Computed values

With BEEF-vdW on rev-vdW-DF2 geometries, we obtain for an ordered monolayer of the phosphonic acid C11H25O4P (R-PO(OH)2 → RPO3H* + H*, R = 11-hydroxyundecyl, H* on a surface anion) on bare (001)-oriented monoclinic WO3 surface (remark: not checked against measurements; a small difference, which magnifies errors; at one density or more, protons moved, so the layer isn't quite the equation's product) a reaction energy per added molecule (on going from 1.84 to 3.69 per nm², negative if favourable) of -1.8 eV.

With PBE0-D3(BJ), we obtain for the gas-phase reaction Zn(C2H5)Cl → ZnHCl + C2H4 (remark: not checked against measurements) a reaction enthalpy at 298 K of 120.8 kJ/mol and a reaction entropy at 298 K and 1 bar of 133 J/(mol K).

With HSE06 on r2SCAN geometries, we obtain for an O atom (bonded to 1 In and 3 Zn; 3.03 Å from the defect) at an O vacancy (charge +2; the missing O was bonded to 1 In and 3 Zn; nearest metals Zn at 2.0 Å, Zn at 2.2 Å, In at 2.4 Å, Zn at 2.7 Å and Zn at 3.3 Å) in amorphous In-Zn-O with In:Zn = 1:2 (remark: such values missed their lab check; a learned potential made the glass; includes a lasting rearrangement of the glass) a quadrupole coupling C_Q of ¹⁷O of 3.02 MHz.

Calculations on the gas-phase reaction HCl + cyclo[CH2SiH2CH2SiH2] → CH3SiH2CH2SiH2Cl (second reactant: a molecular model of a carbosilane ring of two Si; surface modeled: a low-k organosilicate) with ωB97X-D3(BJ) yield a H-Cl distance (broken bond, in the product) of 3.23 Å, a H-Cl Mayer bond order (broken bond, in the product) of 0.00, a H-C distance (new bond in the product) of 1.10 Å, a H-C Mayer bond order (new bond in the product) of 0.93, a Si-Cl distance (new bond in the product) of 2.06 Å and a Si-Cl Mayer bond order (new bond in the product) of 1.10.

Calculations on the gas-phase reaction PCl2(NEtMe) → PCl2 + NEtMe with a collision-limit estimate on ωB97M(2)//PBE0-D3(BJ) (remark: not checked against measurements) yield a log10 of an upper bound on the high-pressure rate constant in s⁻¹ (200 °C) of -14.5, a log10 of an upper bound on the high-pressure rate constant in s⁻¹ (300 °C) of -8.6 and a log10 of an upper bound on the high-pressure rate constant in s⁻¹ (400 °C) of -4.4.

Calculations on the reaction Co(iPr-amd)2* → Co(iPr-amd)* + iPr-amd* on Al/Co-terminated CoAl(110) (iPr-amd: N,N'-diisopropylacetamidinate) with RPBE//rev-vdW-DF2 (remark: the saddle has no imaginary mode on a rigid slab; the program warned about an electronic state; may be bound too weakly, as this method favours another spin; DFT didn't follow the whole path) yield an energy of the transition state relative to the gas-phase reactant of 2.15 eV.

Calculations on P42/nmc-phase HfO2 whose cation sites are 9.38% Be and whose O sites are 4.69% vacant, the vacancies compensating the dopant (0 GPa, Hf29Be3O61 quasirandom supercell, single configuration) with PBEsol (remark: the same calculation in r2SCAN+rVV10 missed its lab check; the polar phase is strongly distorted; a more distorted form of the stress-free polar phase is lower; the tetragonal cell is distorted, and is tetragonal only on average) yield an energy relative to the polar Pca21 phase of -76.8 meV per formula unit.

With r2SCAN-D4//ωB97X-D3(BJ), we obtain for the gas-phase ion-pair formation e⁻ + CH2C≡CH → CHCCH⁺ + H⁻ + e⁻ (parent molecule: propargyl radical) (remark: not checked against measurements) a thermochemical threshold energy at 0 K of 12.36 eV.

With DD-PBE0, we obtain for O at an interstitial site in low-density amorphous InGaZnO4, ρ = 5.53 g cm⁻³ (at a site where it rests at charge 0 as a peroxide ion, with O bonded to Zn at 2.06 Å, Ga at 2.23 Å, In at 2.43 Å, and O bonded to Zn at 2.03 Å, In at 2.19 Å) (remark: a learned potential made the glass; not checked against measurements, and a related check on crystals missed; one site in one model) a transition level below conduction band (0/-2) of 1.39 eV and a transition level above valence band (0/-2) of 2.39 eV.

With B2GP-PLYP-D3(BJ)//ωB97X-D3(BJ), we obtain for the gas-phase dissociation GaH3(NMe3) → GaH3 + NMe3 (remark: not checked against measurements) a bond dissociation energy at 0 K of 1.14 eV.

Calculations on the reaction O-H* + Ru(cymene)(chd) → O-Ru(chd)(cymene·H)* (Ru(cymene)(chd) = (1,3-cyclohexadiene)(p-cymene)ruthenium) on beta-Si3N4 (0001) with 6.0 OH and 6.0 NH groups per nm² (lateral cell area: 1.50 nm²) with rev-vdW-DF2//r2SCAN+rVV10 (remark: r2SCAN+rVV10 missed its lab check on barriers; a lower path may exist; the saddle may be that of another motion; the slab has a lower form) yield an activation barrier (from the adsorbed state) of 1.55 eV and a transition-state energy (relative to the separated reactants) of 0.83 eV.

Calculations on a C atom (in a molecule with no bond to the surface; bonded to 3 H and Si; one of 3 alike) of intact adsorbed SiMe3(NMe2) on Si(100)-(2×1) with one OH and one H coadsorbed on each dimer in a non-alternating arrangement along the row (surface coverage 0.85 nm⁻²) with r2SCAN on r2SCAN+rVV10 geometries yield a Bader charge of C (ground state) of -0.77 e, a Bader charge of C (with the core hole, counting its charge) of -1.39 e, an adsorbate's gain of Bader electrons with the core hole (which overstates the charge transfer) of 0.05 and a range of the initial-state C 1s shifts over the like atoms (highest less lowest) of 0.32 eV.

With r2SCAN+rVV10, we obtain for Pca2₁ ZrO2 with Ce on 12.5% of the cation sites, clustered on neighbouring sites (σ = 0, Zr28Ce4O64 supercell) a volume per cation site of 34.87 Å³ and a mean polar displacement of the anions from their fluorite sites of 0.262 Å.

With r2SCAN ΔSCF on r2SCAN+rVV10 geometries, we obtain for a Cl atom (bonded to Ga of the surface) of reacted SiH2Cl2 (split into ClH2Si (on Ga and N) and Cl (on Ga)) on bare GaN(10-10) (coverage 1.01 per nm²) (remark: its lab check passed, but had no case like this; other products may be lower) a core-level Cl 2p3/2 binding energy (from the vacuum level of the adsorbate-free surface, calibrated to one measured line) of 203.74 eV.

Calculations on decomposition of adsorbed CHNH2 to adsorbed NH2 and adsorbed CH on Al-terminated θ-CuAl2(001) with optB88-vdW//rev-vdW-DF2 (remark: the same calculation in rev-vdW-DF2 missed its lab check) yield an activation barrier from the adsorbed reactant of 0.96 eV.

With DLPNO-CCSD(T)/CBS//B3LYP-D4 plus ωB97M-V/SMD solvation with no outer waters, we obtain for the aqueous complexation of the [In(HO2)2(H2O)5]⁺ cation by the HO2⁻ anion to produce [In(HO2)3(H2O)3] + 2 H2O (ligand, in any protonation state: peroxide) (remark: the same calculation in ωB97M-V/SMD missed its lab check; the method's mean absolute error on like measurements is 9.5 log units) a log10 of the binding constant at 25 °C of 16.9.